formula & functional & remark & result \\
\hline
Pm-3m MgPd(110) on P2/c GdTaO4(010) & r²SCAN+rVV10 & this method failed a lab check: work of separation & interface separation energy 0.86 J m-2 \\
LaC₂/Si(110) Schottky contact & r²SCAN & - & specific interface energy γi 0.71 J m-2 \\
monolayer InSe on Ti3C2Cl2 & r²SCAN+rVV10 & - & unrelaxed work of separation W_sep 0.217 J m-2; interfacial separation d_int 3.419 angstrom; work function Φ of the contact 4.551 eV; E_vac(with sheet) − E_vac(without sheet) 0.068 eV \\
Li₃TaO₄(001) on cubic CdS(100) & r²SCAN+rVV10 & - & interface separation energy 0.77 J m-2; shortest interatomic distance across the interface 2.21 angstrom; interface dipole 0.21 eV \\
GaAs/Al0.75Ga0.25As on Al0.25Ga0.75As(110) & HSE06+SOC & - & conduction band lineup (second layer measured from the first layer) 0.234 eV; valence band lineup (first layer measured from the second layer) 0.433 eV; theoretical bandgap of the first layer 1.295 eV; theoretical bandgap of the second layer 1.962 eV \\
film of ZrTe₃(001) on Nd₂O₂Se(01-11) & r²SCAN+rVV10 with HSE06 band edges & this method failed a lab check: a barrier's change between two metals on one substrate; 4f levels left out & n-SBH 2.82 eV; p-SBH 0.16 eV \\
Amm2 BaTiO3(100) on I4/mmm Ca4Sb2O(001) & r²SCAN+rVV10 & - & interface separation energy 1.03 J m-2; shortest interatomic distance across the interface 2.31 angstrom; interface dipole -0.78 eV \\
largely disordered AlHf on amorphous HfO2 with 2 O/nm² between them & r²SCAN & a learned potential made the glass & vacuum work function of the separated metal slab 3.867 eV; unrelaxed work of separation 3.267 J m-2 \\